First-principles data

Crystal, Symmetry, System, experimental value, Functional, Remark, Result
Si5CSn4, R3m, -, -, optPBE-vdW, doubtful: it includes the strain energy of another functional's geometry, heat of formation 0.39 eV atom⁻¹
SnGe4Se4Te, R3m, -, -, optPBE-vdW, -, cell volume per atom 26.3 Å³ per atom
Pb3WO6, Fm-3m, at 3 GPa, -, r2SCAN, -, harmonic mean of the directional hole effective masses 0.297 m_e
Zn5CaAs4, P-3m1, -, -, r2SCAN, -, heat of formation -0.45 eV atom⁻¹
Mn3CrNb4, P4/mmm, -, -, PBEsol, -, average DOS within approximately ±0.2 eV of the Fermi level 0.685 states/eV per atom; degree of spin polarisation around EF -6.74 %; max. atomic spin moment ms 0.192 μ_B
Ru9Hf2Sc, R-3m, fixed ScHf2Fe9 cell, -, PBEsol, -, average DOS within approximately ±0.4 eV of the Fermi level 0.978 states/eV per atom
Be2HgZn2Se5, R3m, -, -, PBEsol, -, harmonic mean of the directional hole effective masses 0.344 m_e
carbon dioxide, P42/mnm, -, -, LDA, doubtful, harmonic mean of the directional hole effective masses 2.658 m_e
Rh2CoAl2, I4/mmm, -, -, PBEsol, -, heat of formation -0.42 eV atom⁻¹
L12 Pt3V, -, +3% equibiaxial strain in (001), "unstrained Pt3V (phase not stated): ordered moment 1 μB (for V, 1.7 K, atomically ordered)", WC, -, average DOS within approximately ±0.2 eV of the Fermi level 1.106 states/eV per atom; degree of spin polarisation around EF 74.24 %; max. atomic spin moment ms 1.360 μ_B
NiPt2PdGe2, P3m1, uniaxially strained by +3% along [1-100], -, r2SCAN, -, average transverse strain -1.204 %
Pb2CGe, R3m, -1.5% uniaxial strain along [0001], -, PBEsol, -, cell volume per atom 24.6 Å³ per atom
AuMo2Se4, Fd-3m, fixed Cr2AuSe4 cell, -, PBEsol, -, average DOS within approximately ±0.4 eV of the Fermi level 0.914 states/eV per atom; degree of spin polarisation around EF 27.51 %; C11 64.37 GPa; C12 129.7 GPa; C44 -70.60 GPa; max. atomic spin moment ms 0.748 μ_B
Hf4Fe3Rh, P4/mmm, -, -, vdW-DF-cx, -, calculated E_gap 0.00 eV
Zn4Cd3S5Se2, R3m, -, -, r2SCAN, -, volumetric mass density 4.762 g/cm3; mean nearest-neighbor separation 2.412 Å; unit-cell edge length a 3.982 Å; c-axis lattice parameter 69.86 Å; mean Cd-site bond distance (CN = 4) 2.561 Å
AlScHgSe2Te2, C2, -, -, r2SCAN, doubtful, electron effective mass m* 0.25 m_e